First-principles data

- amorphous InGaZnO4 (cooled at 3 K/ps), Zn atom (bonded to 4 O and 1 H; to 4 O without the defect; 2.01 Å from the defect) at interstitial H (charge -1; as H on metal; nearest metals Ga at 1.6 Å, Zn at 2.0 Å, Zn at 2.4 Å, Ga at 3.1 Å and Zn at 3.1 Å): HSE06 on r2SCAN geometries (remark: such values missed their lab check; a learned potential made the glass; usually not the lowest form at this charge) ⁶⁷Zn quadrupolar coupling constant C_Q -24.4 MHz
- amorphous multicomponent oxide with In, Ga and Zn cations in a mole ratio of 1:3:6, Zn atom (bonded to 3 O; to 4 O without the defect; 2.35 Å from the defect) at an O vacancy holding one H (charge +1; as H on metal; the missing O was bonded to 1 Ga and 2 Zn; nearest metals Ga at 1.8 Å, Zn at 1.9 Å, Zn at 2.3 Å, Zn at 2.6 Å and Ga at 3.3 Å): HSE06 on r2SCAN geometries (remark: such values missed their lab check; a learned potential made the glass) ⁶⁷Zn quadrupolar coupling constant C_Q 52.5 MHz
- amorphous InZnO_x (In/Zn = 1/3), Zn atom (neighbours O at 1.93, 1.98 and 2.00 Å; H at 1.69 Å; nearest metal Zn at 2.79 Å; 1.69 Å from the defect) at an O vacancy holding two H (charge +2; as one H on metal and a hydroxyl; the missing O was bonded to 1 In and 3 Zn; nearest metals Zn at 1.9 Å, Zn at 1.9 Å, In at 2.4 Å, Zn at 2.5 Å and Zn at 3.0 Å): LAK on r2SCAN geometries (remark: such values missed their lab check; a learned potential made the glass; the sign means little, as η is near 1) ⁶⁷Zn quadrupolar coupling constant C_Q -11.2 MHz, electric field gradient asymmetry parameter 0.94
- amorphous multicomponent oxide with In, Ga and Zn cations in a mole ratio of 1:1:2, Zn atom (bonded to 4 O; 3.71 Å from the defect) at an O vacancy holding one H (charge -1; as H on metal; the missing O was bonded to 1 In, 1 Ga and 2 Zn; nearest metals Zn at 2.0 Å, Ga at 2.0 Å, In at 2.1 Å, Zn at 2.3 Å and Zn at 3.4 Å): DFT (r2SCAN) (remark: such values missed their lab check; a learned potential made the glass; it may ionize in a larger cell; metals trap two of the electrons, and in HSE06 such forms are almost never as stable as charge +1) ⁶⁷Zn quadrupolar coupling constant C_Q 18.0 MHz, electric field gradient asymmetry parameter 0.67